We ran r2SCAN on a neutral Ag vacancy defect in monoclinic Ag2 Se3 Si1 (P2_1/c, monoclinic) (Ag-rich growth conditions) and found that its defect formation energy is 0.6 eV. We ran r2SCAN on a neutral W vacancy defect in monoclinic Ho1 Li1 O8 W2 (P2/c, monoclinic) (W-rich growth conditions) and found that its defect formation energy is 13.2 eV. When a neutral O vacancy defect in monoclinic Li4 Ni2 O10 Si3 (C2/c, monoclinic) (O-rich growth conditions) is calculated with r2SCAN+U, the defect formation energy is 5.5 eV. We ran r2SCAN on a neutral Ni vacancy in Y3Ni6Si5 (Immm) (Ni-rich) and found that its defect formation energy is 1.1 eV. When a neutral S vacancy defect in monoclinic Hf1 S3 (P2_1/m, monoclinic) (S-rich growth conditions) is calculated with HSE06+D3, the defect formation energy is 0.8 eV. We ran r2SCAN+rVV10 on a neutral Te vacancy defect in rhombohedral In1 Sb1 Te3 (R3m, rhombohedral) (Te-rich growth conditions) and found that its defect formation energy is 1.5 eV. We ran r2SCAN on a neutral Nb vacancy defect in wolframite InNbO4 (Nb-rich growth conditions) and found that its defect formation energy is 15.2 eV. We ran r2SCAN on a neutral Se vacancy in AgZn2GaSe4 (I-42m) (Se-rich) and found that its defect formation energy is 2.8 eV. When a neutral O vacancy defect in monoclinic Ga4 O8 Ti1 (C2/m, monoclinic) (O-rich growth conditions) is calculated with r2SCAN, the defect formation energy is 4.2 eV. We ran r2SCAN+rVV10 on a neutral Te vacancy defect in rhombohedral Cd3 Te4 Zn1 (R3m, rhombohedral) (Te-rich growth conditions) and found that its defect formation energy is 2.5 eV. We ran r2SCAN on a neutral O vacancy defect in spinel MgIn2O4 (O-rich growth conditions) and found that its defect formation energy is 4.8 eV. We ran r2SCAN on a neutral Nb vacancy defect in orthorhombic Nb1 Pt3 Ta2 (Pmma, orthorhombic) (Nb-rich growth conditions) and found that its defect formation energy is 2.3 eV. We ran r2SCAN+rVV10 on a neutral Se vacancy defect in orthorhombic Bi1 Se3 Tb1 (Pnma, orthorhombic) (Se-rich growth conditions) and found that its defect formation energy is 2.1 eV. We ran r2SCAN+U on a neutral O vacancy in Ni4Nb2O9 (Pbcn) (O-rich) and found that its defect formation energy is 5.2 eV. We ran r2SCAN+rVV10 on a neutral Bi vacancy defect in trigonal Bi4 Te7 Y1 (P-3m1, trigonal) (Bi-rich growth conditions) and found that its defect formation energy is -1.6 eV. When a neutral S vacancy in NaCdSbS3 (C2/c) (S-rich) is calculated with r2SCAN+rVV10, the defect formation energy is 2.0 eV. We ran r2SCAN on a neutral N vacancy defect in monoclinic La4 N1 Zn2 (C2/m, monoclinic) (N-rich growth conditions) and found that its defect formation energy is 3.1 eV. When a neutral Se vacancy defect in monoclinic Cs1 Sb1 Se2 (P2_1/c, monoclinic) (Se-rich growth conditions) is calculated with r2SCAN+rVV10, the defect formation energy is 1.7 eV. We ran r2SCAN+rVV10 on a neutral Te vacancy defect in rhombohedral Be3 Te4 Zn1 (R3m, rhombohedral) (Te-rich growth conditions) and found that its defect formation energy is 2.4 eV. When a neutral Se vacancy in La2HfSe5 (Pnma) (Se-rich) is calculated with r2SCAN+rVV10, the defect formation energy is 3.2 eV. When a neutral Zn vacancy defect in tetragonal Cd1 Mg2 Se4 Zn1 (I-42m, tetragonal) (Zn-rich growth conditions) is calculated with r2SCAN, the defect formation energy is 4.2 eV. When a neutral Te vacancy defect in rhombohedral Al1 Ge1 Te1 (R-3m, rhombohedral) (Te-rich growth conditions) is calculated with r2SCAN, the defect formation energy is 3.2 eV. When a neutral Rh vacancy defect in hexagonal Ga2 La1 Rh3 (P6/mmm, hexagonal) (Rh-rich growth conditions) is calculated with r2SCAN, the defect formation energy is 1.8 eV. We ran r2SCAN on a neutral In vacancy defect in orthorhombic Cu2 In2 Mg1 S5 (C222, orthorhombic) (In-rich growth conditions) and found that its defect formation energy is 3.3 eV. We ran r2SCAN+rVV10 on a neutral La vacancy defect in tetragonal Ba1 La2 Se4 (I-42d, tetragonal) (La-rich growth conditions) and found that its defect formation energy is 8.1 eV. We ran HSE06 on a neutral S vacancy defect in tetragonal Be1 Hg1 S2 (I-42d, tetragonal) (S-rich growth conditions) and found that its defect formation energy is 2.0 eV. When a neutral O vacancy defect in tetragonal O6 Ta1 Ti2 (P4_2/mnm, tetragonal) (O-rich growth conditions) is calculated with r2SCAN, the defect formation energy is 6.2 eV. When a neutral N vacancy defect in orthorhombic N4 Ta2 Zr1 (Cmcm, orthorhombic) (N-rich growth conditions) is calculated with r2SCAN, the defect formation energy is 2.1 eV. When a neutral Ge vacancy defect in triclinic Ge1 Si1 Te3 (P1, triclinic) (Ge-rich growth conditions) is calculated with r2SCAN+rVV10, the defect formation energy is 1.5 eV. When a neutral Mn vacancy defect in alpha-MnS (Mn-rich growth conditions) is calculated with r2SCAN+rVV10, the defect formation energy is 2.4 eV. When a neutral Te vacancy in Bi2MgTe4 (R-3m) (Te-rich) is calculated with r2SCAN, the defect formation energy is 1.8 eV. We ran r2SCAN on a neutral Cu vacancy in AgCuZnSiTeS3 (P1) (Cu-rich) and found that its defect formation energy is 0.5 eV.